Calculated properties

With HSE06, we obtain for non-crystalline Si0.435Al0.405Sr0.16Ox (remark: a learned potential made the glass) a calculated Eg including tail states of 5.50 eV. With r2SCAN+rVV10, we obtain for non-crystalline boron-carbon-nitrogen (10 at.% B, 80 at.% C and 10 at.% N, ρ = 3.281 g/cm³) (remark: a learned potential made the glass) a tensile modulus of 754 GPa, a mean coordination of 3.79, a mean bond length ⟨d⟩ of 1.529 angstrom, an energy of formation of 0.500 eV atom⁻¹ and a scalar pressure of 18 GPa. With r2SCAN+D3, we obtain for non-crystalline Ge–Si–As–Te–Se (18 at.% Ge, 14 at.% Si, 27 at.% As, 33.6 at.% Te and 7.4 at.% Se) (remark: a learned potential made the glass) a ΔEf of 0.0372 eV atom⁻¹. With r2SCAN with HSE06's shift, we obtain for non-crystalline silicon-carbon-oxygen-hydrogen (10 at.% Si, 30 at.% C, 10 at.% O and 50 at.% H, ρ = 1.968 g/cm³) (remark: a learned potential made the glass; this method failed a lab check: refractive index) an index of refraction at 633 nm of 1.815. Calculations on non-crystalline Pb0.5Ta0.5Ox with r2SCAN with HSE06's shift (remark: a learned potential made the glass) yield a calculated Tauc gap of 3.90 eV and an index of refraction at 633 nm of 2.227. Calculations on non-crystalline Zr0.5Ti0.32Bi0.18Ox with r2SCAN+rVV10 (remark: a learned potential made the glass) yield a volumetric mass density of 5.806 g cm⁻³, a tensile modulus of 113 GPa, an avg. CN of cations of 6.20, a mean bond length ⟨d⟩ of 2.114 angstrom and an energy of formation of -3.20 eV atom⁻¹. With r2SCAN with HSE06's shift, we obtain for non-crystalline As–Te–Se (25 at.% As, 21 at.% Te and 54 at.% Se) (remark: a learned potential made the glass) an index of refraction at 1550 nm of 3.099. With HSE06, we obtain for non-crystalline arsenic-tellurium-selenium (60 at.% As, 20 at.% Te and 20 at.% Se) (remark: a learned potential made the glass) a calculated Eg (without band tails) of 1.67 eV.